DFT results

PET-OMat-S (machine-learned potential) run on Hf2InSi2 (No. 71) finished: bulk modulus B0 = 116 GPa
DFT (PBEsol) run on Pu2Pt2Pb (P4/mbm) (remark: without LO-TO splitting) finished: maximum zone-center phonon frequency (no LO-TO splitting) = 139 cm^-1
vdW-DF2 run on Ti2PBi (P63/mmc), on the lattice of Ti2PSb finished: electronic density of states near the Fermi level (within about 0.2 eV) = 0.469 states/eV per atom
rVV10 run on C18H8N4Te2 (No. 12), (001)-plane biaxial strain: -2% finished: cell volume per atom = 10.7 A^3/atom